Q: What does r²SCAN give for C at the coincidence interface of Rh(111) with bcc Ta(110) (one solute atom per 0.75 nm², matched at 6:5 surface cells, rotated by 19.5°, Ta strained by -0.4% and -2.4%) (remark: this method missed its lab check; an idealized interface, with no sites tried inside the Ta; the host has moments that may be an artifact; the conductor would break within itself first)?
A: The change in ideal work of separation per segregant atom, Rice-Wang thermodynamic model, segregant on the Ta fracture surface (negative if embrittling) is -1.24 eV and the segregation-induced change in ideal work of fracture per unit area, solute ending up on the Ta fracture surface is -0.26 J/m².

Q: What does PBEsol give for Ru-site Sn at the [1$\bar{1}$0] symmetric tilt Σ3 (112) grain boundary in CsCl-type RuAl (one solute per 0.87 nm² of boundary area) (remark: not checked against measurements)?
A: The Rice-Wang strengthening energy per solute atom (positive = strengthening, negative = embrittling), solute in its most stable site on either fracture surface is -2.87 eV.

Task: estimate the PBEsol result for Cl on the Si site at the coincidence interface between tetragonal WSi$_{2}$(110) and Ti-terminated TiN(111) (one solute per 0.71 nm² of interface, lattice-matched at 4:9 surface cells with a 0.2° twist, mismatch strain of 1.2% and 0.4% taken up by TiN) (remark: the same calculation in r2SCAN missed its lab check; an idealized interface, with no sites tried inside the TiN; the conductor would break within itself first).
Answer: Δ(2γ_int) per solute atom in the Rice-Wang model, solute on the WSi$_{2}$ fracture surface (negative = embrittling) -3.03 eV

Q: What does PBEsol give for Th at the Ir(111)/TiN(001) coincidence interface (one solute per 1.02 nm² of interface, lattice-matched at 16:11 surface cells with a 4.3° twist, mismatch strain of 3.6% and 0.3% taken up by TiN) (remark: the same calculation in r2SCAN missed its lab check; an idealized interface, with no sites tried inside the TiN)?
A: The change in ideal work of separation per segregant atom, Rice-Wang thermodynamic model, segregant on the Ir fracture surface (negative if embrittling) is -2.36 eV.